clean (0001) facet of Ru, HfCl4 adsorbed on a full inhibitor layer of acetic acid (bound by AcOH → C2H3O2* + ½ H2; 7.6 per nm²), less one molecule per cell,, supercell area 1.57 nm², p_gas = 10 Pa; transition-state theory on optB88-vdW//r²SCAN+rVV10 (remark: not checked against measurements; the inhibitors move aside, over an unknown barrier; with estimated vibrations); log10 of the equilibrium fractional coverage by the intact molecule, ignoring reactions (250 °C) -3.6
clean (110) facet of Mo, tetrakis(dimethylamido)hafnium adsorbed on a full inhibitor layer of (dimethylamino)trimethylsilane (bound by SiMe3(NMe2) → SiC5H14N* + ½ H2; 2.0 per nm²), less one molecule per cell,, supercell area 1.54 nm², p_gas = 10 Pa; transition-state theory on optB88-vdW//r²SCAN+rVV10 (remark: not checked against measurements; with estimated vibrations); log10 of the equilibrium fractional coverage by the intact molecule, ignoring reactions (250 °C) 0.0
a-Si3N4 with 4.3 NH2/nm² and 4.3 NH/nm², pyridine adsorbed, supercell area 1.16 nm², p_gas = 10 Pa; transition-state theory on ωB97M-V//r²SCAN+rVV10 (remark: not checked against measurements; one patch of a glass that a learned potential made; the slab has a lower form); log10 of the equilibrium fractional coverage by the intact molecule, ignoring reactions (250 °C) -6.8
bare Pt(111), HfCl4 adsorbed on a full inhibitor layer of (dimethylamino)trimethylsilane (bound by SiMe3(NMe2) → SiC5H14N* + ½ H2; 1.8 per nm²), less one molecule per cell,, 1.67 nm² cell, gas at 10 Pa; transition-state theory on optB88-vdW//r²SCAN+rVV10 (remark: not checked against measurements; with estimated vibrations); log10 of the equilibrium fractional coverage by the intact molecule, ignoring reactions (250 °C) 0.0
clean (110) facet of W, HfCl4 adsorbed on a full inhibitor layer of thiophene (bound by thiophene → C4H4S*; 2.7 per nm²), less one molecule per cell,, supercell area 1.48 nm², p_gas = 10 Pa; transition-state theory on r²SCAN+rVV10 (remark: not checked against measurements; with estimated vibrations); log10 of the equilibrium fractional coverage by the intact molecule, ignoring reactions (250 °C) 0.0
Cu2O(100) with 5.6 bridging OH per nm² (a model of copper's native oxide), MoOCl4 adsorbed, 1.43 nm² cell, gas at 10 Pa; transition-state theory on rev-vdW-DF2//r²SCAN+rVV10 (remark: not checked against measurements; an electron probably moves on adsorption); log10 of the equilibrium fractional coverage by the intact molecule, ignoring reactions (250 °C) 0.0
amorphous Ta2O5 with 4.7 OH per 100 Å² of surface, tetraisopropoxohafnium adsorbed, supercell area 1.27 nm², p_gas = 10 Pa; transition-state theory on r²SCAN+rVV10 (remark: not checked against measurements; one patch of a glass that a learned potential made; the adsorbed molecule has a nearly broken bond; the slab has a lower form); log10 of the equilibrium fractional coverage by the intact molecule, ignoring reactions (250 °C) 0.0
hydroxylated m-ZrO2(-111) with 4.5 × 10¹⁴ bridging OH/cm², Hf(NO3)4 adsorbed, supercell area 1.33 nm², p_gas = 10 Pa; transition-state theory on r²SCAN+rVV10 (remark: not checked against measurements; includes a rearrangement of the surface; the adsorbed molecule has a nearly broken bond); log10 of the equilibrium fractional coverage by the intact molecule, ignoring reactions (250 °C) 0.0
clean (100) surface of TiN, Mo(C6H6)2 adsorbed, supercell area 1.16 nm², p_gas = 10 Pa; transition-state theory on optB88-vdW//r²SCAN+rVV10 (remark: not checked against measurements; a structure isn't fully relaxed); log10 of the equilibrium fractional coverage by the intact molecule, ignoring reactions (250 °C) -4.4
clean (111) facet of Cu, tricarbonyl(trimethylenemethane)ruthenium adsorbed on a full inhibitor layer of 1-hexyne (bound by BuCCH → C6H9* + ½ H2; 6.1 per nm²), supercell area 1.48 nm², p_gas = 10 Pa; transition-state theory on optB88-vdW//r²SCAN+rVV10 (remark: not checked against measurements; with estimated vibrations); log10 of the equilibrium fractional coverage by the intact molecule, ignoring reactions (250 °C) -10.8
amorphous SiO2 with 4.1 OH per 100 Å² of surface, bis(2,4-dimethylpentadienyl)ruthenium adsorbed, supercell area 1.45 nm², p_gas = 10 Pa; transition-state theory on HSE06-D3(BJ)//r²SCAN+rVV10 (remark: not checked against measurements; one patch of a glass that a learned potential made; the slab has a lower form); log10 of the equilibrium fractional coverage by the intact molecule, ignoring reactions (250 °C) -1.9
amorphous Al2O3 surface with 7.2 OH groups per nm² after bis(tert-butylimido)bis(dimethylamido)molybdenum reacts with O-H* to form O-Mo(NtBu)2(NMe2)* and release dimethylamine, H2 adsorbed, supercell area 2.22 nm², p_gas = 10 Pa; transition-state theory on rev-vdW-DF2//r²SCAN+rVV10 (remark: not checked against measurements; one patch of a glass that a learned potential made; the precursor's own reaction is doubtful; the slab has a lower form); log10 of the equilibrium fractional coverage by the intact molecule, ignoring reactions (250 °C) -7.9
amorphous HfO2 with 6.7 OH per 100 Å² of surface, MoCl5 adsorbed on a full inhibitor layer of ethanol (bound by EtOH + OH* → C2H5O* + H2O; 5.9 per nm²), less one molecule per cell,, supercell area 1.19 nm², p_gas = 10 Pa; transition-state theory on optB88-vdW//r²SCAN+rVV10 (remark: not checked against measurements; its electronic state is in doubt; one patch of a glass that a learned potential made; the adsorbed precursor has a lower state, perhaps behind a barrier; with estimated vibrations); log10 of the equilibrium fractional coverage by the intact molecule, ignoring reactions (400 °C) -6.7
AlN(0001) surface terminated by NH2 on three quarters of the top Al and by NH3 on the remaining quarter, tetrakis(dimethylamido)molybdenum adsorbed, supercell area 1.00 nm², p_gas = 10 Pa; transition-state theory on rev-vdW-DF2//r²SCAN+rVV10 (remark: not checked against measurements; the polar slab has an unscreened field); log10 of the equilibrium fractional coverage by the intact molecule, ignoring reactions (250 °C) -8.8
amorphous WO3, OH coverage 4.1 nm⁻² (native WOx model), bis(cyclopentadienyl)dihydridomolybdenum adsorbed, supercell area 1.46 nm², p_gas = 10 Pa; transition-state theory on r²SCAN+rVV10 (remark: not checked against measurements; one patch of a glass that a learned potential made); log10 of the equilibrium fractional coverage by the intact molecule, ignoring reactions (250 °C) -1.7
clean (0001) facet of Co, bis(ethylcyclopentadienyl)ruthenium adsorbed, supercell area 0.84 nm², p_gas = 10 Pa; transition-state theory on rev-vdW-DF2//r²SCAN+rVV10 (remark: this method missed its lab check on desorption; a lower, reacted state exists; crowded by its periodic images); log10 of the equilibrium fractional coverage by the intact molecule, ignoring reactions (250 °C) -3.8
bare C54-phase TiSi2(001), MoCl5 adsorbed on a full inhibitor layer of pyridine (bound by pyridine → C5H4N* + H*; 3.8 per nm²), less one molecule per cell,, supercell area 1.57 nm², p_gas = 10 Pa; transition-state theory on r²SCAN+rVV10 (remark: not checked against measurements; the slab has a lower form; with estimated vibrations); log10 of the equilibrium fractional coverage by the intact molecule, ignoring reactions (400 °C) 0.0
H–Si(110) (every top-layer Si singly H-terminated), BCl3 adsorbed, supercell area 1.25 nm², p_gas = 10 Pa; transition-state theory on r²SCAN+rVV10 (remark: not checked against measurements); log10 of the equilibrium fractional coverage by the intact molecule, ignoring reactions (250 °C) -9.4